Simulation summary

1. amorphous InGaZnO4 of low density (5.53 g/cm³), O atom (bonded to 3 In and 1 Ga; 3.67 Å from the defect) at an O vacancy holding one H (charge +1; as H on metal; the missing O was bonded to 3 In and 1 Ga; nearest metals Ga at 1.9 Å, In at 2.5 Å, In at 2.5 Å, In at 2.6 Å and Ga at 3.3 Å): LAK on r²SCAN geometries (remark: such values missed their lab check; a learned potential made the glass) ¹⁷O quadrupolar coupling constant C_Q 1.44 MHz